First-principles data

Within M06-SX, SnZr₃STe₇ in P3m1 is found to have a calculated band-gap energy of 0.0 eV. Within rSCAN, LaYV₂O₈ in I4̄ is found to have a calculated band-gap energy of 3.3 eV.